Mo<sub>2</sub>MgO<sub>5</sub> (Cmcm) by r2SCAN+U -> highest magnetic moment on any atom 1.01 Bohr magnetons, volume magnetization μ<sub>0M</sub> 0.00 T, energy advantage of parallel spin alignment over the best alternative arrangement -34 meV per magnetic atom
(100) Ti<sub>4</sub>Ge<sub>3</sub>Si surface (P2<sub>1</sub>/m) by r2SCAN -> vacuum work function 4.03 eV
ThMgN<sub>2</sub> (R-3m) by r2SCAN -> magnetic moment 0.00 Bohr magnetons per atom
In<sub>2</sub>Mg<sub>5</sub>Li<sub>2</sub>O<sub>9</sub> (Cm) by r2SCAN+rVV10 -> magnetic moment 0.00 Bohr magnetons per atom
CoRh2Zn (Fm-3m) by r2SCAN -> bulk elastic modulus 209 GPa
La4ScAu2Bi (I4/mcm) by r2SCAN+rVV10 -> G-modulus 22 GPa, E 59 GPa
(101) YCa<sub>5</sub>Ge<sub>3</sub> surface (Imm2) by PBEsol -> surface energy σ 0.61 J m⁻²
VNbO<sub>2</sub>F<sub>6</sub> (Cm) by r2SCAN+rVV10 -> volume per atom 12.3 Å³ per atom